With DFT-LDA, we obtain for trigonal BeMg₂Se₂Te [P3m1] an effective mass of electrons of 0.19 mₑ.
Calculations on trigonal Hf₃C₂N [P-3m1] with optPBE-vdW yield a cell volume per atom of 12.4 Å³ per atom.
Calculations on wurtzite BeO [P63mc] (-3.6% uniaxial strain along [1-100]) with r2SCAN meta-GGA yield an effective mass of electrons of 0.60 mₑ.
With evGW0@r2SCAN, we obtain for MgZn4SSe4 [I-4m2] (on the lattice of CdZn4SSe4) a calculated band-gap energy of 2.91 eV.
Calculations on tetragonal strontium orthogermanate [I4/mmm] with SevenNet-0 (machine-learned potential) yield a formation energy of -2.46 eV atom⁻¹.
Calculations on tetragonal Ca₄Zn₂N₂BiSb [P4/mmm] with MACE-MPA-0 (machine-learned potential) yield a softest optical mode frequency at q = 0 (negative if unstable) of 59.83 1/cm.
Calculations on tetragonal Rb₂NaAuH₆ [I4/mmm] with RPA@r2SCAN (remark: doubtful: it includes the strain energy of another functional's geometry) yield a formation energy of -0.13 eV atom⁻¹.
Calculations on rhombohedral BaPdC₂O₆ [R-3m] with LAK (remark: doubtful: it includes the strain energy of another functional's geometry) yield a formation energy of -1.72 eV atom⁻¹.
With r2SCAN+D3(BJ), we obtain for monoclinic C₁₀H₁₀F₆ClN₂P [C2/m] (remark: doubtful) a harmonic mean of the directional hole effective masses of 6.617 mₑ.
With r2SCAN+D3(BJ), we obtain for monoclinic C₄Cl₆Ge₂O₄Ru [P2₁/c] (P = 1 GPa) a calculated band-gap energy of 3.54 eV.
With PBEsol+DMFT, we obtain for hexagonal LaCo₃CuC [P6/mmm] a calculated band-gap energy of 0.00 eV.
With HSE06 hybrid DFT, we obtain for rhombohedral Li₂CaAg₂Bi₂ [R-3m] an electronic DOS in a window of about ±0.2 eV centered on the Fermi energy of 0.121 states/eV per atom.
Calculations on tetragonal Y₂CuZn₄Ga₃ [P-4m2] (ε_biax = -2% in the (100) plane) with r2SCAN meta-GGA (remark: doubtful) yield an electronic DOS in a window of about ±0.2 eV centered on the Fermi energy of 0.306 states/eV per atom.
With HSE06 hybrid DFT, we obtain for trigonal Hf₂PtNi₃Al₂ [P3m1] a calculated band-gap energy of 0.00 eV.
Calculations on CoRh6Ag [P4/mmm] with r2SCAN meta-GGA (remark: not the ground state) yield a magnetic moment of 0.07 μB/atom.
With PET-OMAD-S (machine-learned potential), we obtain for orthorhombic Nb₂Ru₃IrCo₂ [Pmm2] (P = 5 GPa) a cell volume per atom of 13.2 Å³ per atom.
Calculations on triclinic Li₇Al [P-1] with PET-MAD-S 1.6 (machine-learned potential) yield a formation energy of -0.06 eV atom⁻¹.
Calculations on In6AlSb3As4 [R3m] with DFT (PBEsol) yield a formation energy of -0.04 eV atom⁻¹.
With r2SCAN meta-GGA, we obtain for double perovskite Ca₂LaNbO₆ (+0.5% [001] uniaxial strain) a harmonic mean of the directional hole effective masses of 3.243 mₑ, a strain-induced change in total energy of 0.098 meV atom⁻¹ and a stress along the uniaxial loading direction (positive for tension) of 0.594 GPa.
Calculations on hexagonal ZrV₃C₂N₂ [P-6m2] with PET-OMat-S (machine-learned potential) yield a K_0 of 274 GPa.
Calculations on orthorhombic Nb₂WVO₈ [Cmmm] with r2SCAN+rVV10 (remark: not the ground state; doubtful: the result may have an error that comes from the set-up or the analysis) yield a largest on-site spin moment of 1.743 Bohr magnetons.
With SOGGA, we obtain for monoclinic CoRuCu₁₆ [C2/m] a magnetic moment of 0.09 μB/atom.
Calculations on trigonal Sb₄TeSe₃Cl₄ [P3m1] (ε_biax = -2.4% in the (0001) plane) with MACE-MPA-0+D3(BJ) (machine-learned potential) yield a strain-induced change in total energy of 6.557 meV atom⁻¹ and a half-trace of the in-plane stress tensor (compression negative) of -1.481 GPa.
With HSE06 hybrid DFT, we obtain for CsSbN2 [Fd-3m] a calculated band-gap energy of 1.38 eV.